{"compound": "Pd2Ni2GeSi3", "space_group": "Pm", "system": "+1% biaxial strain in the (001) plane", "method": "SevenNet-l3i5 (machine-learned potential)", "E(ε) − E(0) [meV/atom]": 1.054, "average in-plane normal stress (+ tensile, − compressive) [GPa]": 1.210}
{"compound": "HgCu2Zr", "space_group": "Fm-3m", "method": "PBE", "c44 [GPa]": 73.78, "polycrystalline Poisson's ratio ν (Hill average)": 0.325, "longitudinal sound speed in the polycrystalline material [km s⁻¹]": 4.207, "aggregate shear-wave velocity V_S [km s⁻¹]": 2.140, "Debye temperature Θ_D from the average sound velocity [K]": 280.6}
{"compound": "ordered PdNi3Ge3.5Si0.5", "space_group": "Pm", "method": "r2SCAN", "calculated bandgap energy [eV]": 0.00}
{"compound": "TaZrHfO6", "space_group": "P3m1", "system": "strained +1.12% in shear between [11-20] and [0001]", "method": "PBE", "density of states within about 0.2 eV of the Fermi energy [states/eV per atom]": 0.684, "E(ε) − E(0) [meV/atom]": 0.458, "τ [GPa]": 1.280}
{"compound": "ZnAgZrC2", "space_group": "I-4m2", "method": "PBEsol", "average volume per atom [Å³/atom]": 18.6}
{"compound": "TaNbAs2", "space_group": "R-3m", "method": "PET-OMAD-S (machine-learned potential)", "G_VRH [GPa]": 37.36, "E_Hill [GPa]": 104.0, "c11 [GPa]": 212.6, "c12 [GPa]": 115.3, "c13 [GPa]": 151.1, "c33 [GPa]": 177.1}
{"compound": "WMoSe4", "space_group": "P21/m", "method": "PBE+D3(BJ)", "crystallographic density D_x [g cm⁻³]": 8.127, "mean nearest-neighbor separation [Å]": 2.543, "lattice parameter a [Å]": 5.915, "cell parameter along the b axis [Å]": 3.280, "c-axis lattice parameter [Å]": 12.59, "angle β between the conventional lattice vectors a and c [°]": 94.72}
{"compound": "ordered Mg0.75Zn0.25O", "space_group": "R-3m", "method": "SevenNet-l3i5 (machine-learned potential)", "formation energy [eV per atom]": -2.35}
{"compound": "GaB3N2P2", "space_group": "Pmm2", "method": "HSE06@PBE", "calculated direct gap E_g,dir [eV]": 2.250}
{"compound": "Al3Cu2Pt", "space_group": "P4/mmm", "method": "MACE-MPA-0 (machine-learned potential)", "c11 [GPa]": 117.4, "c12 [GPa]": 140.9, "c13 [GPa]": 121.4, "c33 [GPa]": 223.6, "c44 [GPa]": 77.38}
{"compound": "FePt3Ni2", "space_group": "P2/m", "system": "+0.8% biaxial strain in the (001) plane", "method": "PBEsol", "lattice parameter a [Å]": 7.794, "cell parameter along the b axis [Å]": 2.699, "c-axis lattice parameter [Å]": 8.014, "crystallographic density D_x [g cm⁻³]": 15.95, "mean nearest-neighbor separation [Å]": 2.616, "min. Pt–1NN distance [Å]": 2.610}
{"compound": "Au2Ba", "space_group": "P6/mmm", "method": "PBE", "density of states within about 0.2 eV of the Fermi energy [states/eV per atom]": 0.303, "average v_F [10⁵ m/s]": 7.070, "intraband plasma frequency ω_p (isotropic average) [eV]": 4.095, "ħω_p,ab [eV]": 4.490, "Drude ħω_p (c-axis component) [eV]": 3.158, "orientation-averaged ρλ product [10⁻¹⁶ Ω m²]": 24.36}
{"compound": "ordered MgS0.5Se0.5", "space_group": "P-4m2", "method": "PBE", "lowest optical phonon frequency at Γ (imaginary shown as negative) [cm⁻¹]": 103.1, "direction-averaged optical dielectric constant": 4.343, "long-wavelength refractive index n_∞ averaged over polarisation directions": 2.084, "birefringence (n_e − n_o)": 0.001}
{"compound": "ordered AlP0.5As0.5", "space_group": "R3m", "method": "PBEsol", "formation energy [eV per atom]": -0.50}
{"compound": "CdZn5Te6", "space_group": "P3m1", "method": "PBE+D3", "average volume per atom [Å³/atom]": 29.5}
{"compound": "vacancy-ordered double perovskite Rb2SeBr6", "method": "PBEsol", "formation energy [eV per atom]": -1.10}